Simulation summary

ωB97X-D3(BJ) gives the transition state for the gas-phase protolysis reaction GeCl2(OH)2 + H2O → GeCl(OH)3 + HCl (singlet PES) a r(Ge–Cl) for the bond being broken of 2.76 Å, a MBO(Ge–Cl) for the breaking bond of 0.41, a r(H–O) for the bond being broken of 1.04 Å, a MBO(H–O) for the breaking bond of 0.74, a d(Ge–O) of the forming bond of 1.93 Å and a Mayer's bond order for the nascent germanium-oxygen bond of 0.65.